{"compound": "AgAlSe2", "space_group": "P212121", "method": "r²SCAN", "density [g/cm³]": 4.90, "energy above competing phases [meV/atom]": 13, "cohesive energy [eV/atom]": 3.61, "measured": "AgAlSe2 (chalcopyrite, I-42d): density = 5.07 g/cm³ (X-ray)"}
{"compound": "copper platinum oxide Cu5Pt4O9", "space_group": "I-42m", "method": "r2SCAN+U", "density [g/cm³]": 9.74, "energy above competing phases [meV/atom]": 25}
{"compound": "lanthanum silicide La4Si3", "space_group": "I-43d", "method": "r²SCAN", "density [g/cm³]": 5.21, "energy above competing phases [meV/atom]": -16, "cohesive energy [eV/atom]": 5.01, "states at Fermi level [per eV per atom]": 0.03}
{"compound": "copper sulfide Cu3S4", "space_group": "Fd-3m", "method": "r²SCAN", "density [g/cm³]": 4.61, "energy above competing phases [meV/atom]": 154, "cohesive energy [eV/atom]": 3.45, "states at Fermi level [per eV per atom]": 0.87}
{"compound": "yttrium iodide YI2", "space_group": "I4/mmm", "method": "rev-vdW-DF2", "density [g/cm³]": 5.77, "energy above competing phases [meV/atom]": 83, "states at Fermi level [per eV per atom]": 0.41}
{"compound": "Ac2O3", "space_group": "Cmcm", "method": "r²SCAN", "density [g/cm³]": 9.04, "energy above competing phases [meV/atom]": 17, "cohesive energy [eV/atom]": 6.69, "measured": "Ac2O3 (hexagonal La2O3 type, P-3m1): density = 9.19 g/cm³ (X-ray diffraction)"}
{"compound": "Ta-Ni-Ir compound TaNiIr", "space_group": "Pnma", "method": "r²SCAN", "density [g/cm³]": 16.71, "energy above competing phases [meV/atom]": 34, "cohesive energy [eV/atom]": 7.09, "states at Fermi level [per eV per atom]": 0.52}
{"compound": "MnAl6C4", "space_group": "P-3m1", "method": "r²SCAN", "density [g/cm³]": 3.17, "energy above competing phases [meV/atom]": 101, "cohesive energy [eV/atom]": 5.16, "states at Fermi level [per eV per atom]": 0.07}
{"compound": "ZnSbAs", "space_group": "P41212", "method": "r²SCAN", "density [g/cm³]": 5.38, "cohesive energy [eV/atom]": 2.42}
{"compound": "manganese molybdenum oxide Mn6MoO12", "space_group": "R-3", "method": "r²SCAN", "density [g/cm³]": 5.27, "energy above competing phases [meV/atom]": 77, "cohesive energy [eV/atom]": 5.12}
{"compound": "BaI2", "space_group": "Fm-3m", "method": "r²SCAN", "density [g/cm³]": 4.50, "energy above competing phases [meV/atom]": 10, "cohesive energy [eV/atom]": 3.59, "measured": "BaI2 (Pnma): density = 5.15 g/cm³ (printed as specific gravity), cohesive energy = 3.55 eV per atom (heats of formation)"}
{"compound": "scandium hafnium titanium nitride ScHf2TiN4", "space_group": "Cmmm", "method": "GGA-PBEsol", "density [g/cm³]": 9.70, "energy above competing phases [meV/atom]": 19, "states at Fermi level [per eV per atom]": 0.34}